r2SCAN+rVV10 predicts that CaCl$_{2}$Fr$_{2}$I$_{2}$ (I4/mmm, #139) has a distance to the next valence band of 0.00 eV.

r2SCAN predicts that Cl$_{2}$Nb$_{2}$O$_{7}$Pr$_{2}$ (C2/m, #12) has a distance to the next valence band of 0.15 eV.

r2SCAN gives PbPtTiO6 (P-31c) a distance to the next valence band of 0.00 eV.

r2SCAN+rVV10 predicts that LiPRb$_{2}$S$_{4}$ (P$\bar{1}$, #2) has a distance to the next valence band of 0.01 eV.

r2SCAN predicts that CuO$_{8}$ScW$_{2}$ (C2/c, #15) has a distance to the next valence band of 0.00 eV.

r2SCAN+rVV10 predicts that CsGeRbSSe$_{2}$ (C2/m, #12) has a distance to the next valence band of 0.05 eV.

r2SCAN gives BeInLa$_{3}$S$_{7}$ (P6$_{3}$, #173) a distance to the next valence band of 0.00 eV.

r2SCAN gives NaPrFeH6 (P3m1) a distance to the next valence band of 0.37 eV.

r2SCAN gives B$_{5}$NaO$_{9}$Sr (P2$_{1}$/c, #14) a distance to the next valence band of 0.00 eV.

r2SCAN+rVV10 predicts that C$_{4}$H$_{12}$AgNSe$_{5}$ (Cc, #9) has a distance to the next valence band of 0.31 eV.

r2SCAN+rVV10 gives K2TlPaS4 (P2/m) a distance to the next valence band of 0.90 eV.

r2SCAN predicts that F$_{6}$PdSr (R$\bar{3}$, #148) has a distance to the next valence band of 0.03 eV.

r2SCAN+rVV10 gives palladium dioxide (P$\bar{3}$m1, #164) a distance to the next valence band of 1.25 eV.

r2SCAN+rVV10 gives CsK2SrCl5 (Immm) a distance to the next valence band of 0.00 eV.

r2SCAN predicts that Ca$_{4}$S$_{3}$Se (P4/mmm, #123) has a distance to the next valence band of 0.00 eV.

r2SCAN+rVV10 predicts that C$_{9}$H$_{10}$N$_{2}$O$_{5}$ (P$\bar{1}$, #2) has a distance to the next valence band of 0.01 eV.